formula & system & theory & remark & quadrupole coupling eQVzz/h of ⁵⁵Mn [MHz] \\
\hline
GaN & Mn–Zn complex (Mn_Ga–Zn_Ga), charge -1, spin 2, about Cs symmetry, nucleus: Mn with 4 N at 1.89 to 2.01 Å, part of the defect and with the most spin & r2SCAN on HSE06 geometries & not checked against measurements; the sign means little, as η is near 1 & 38.4 \\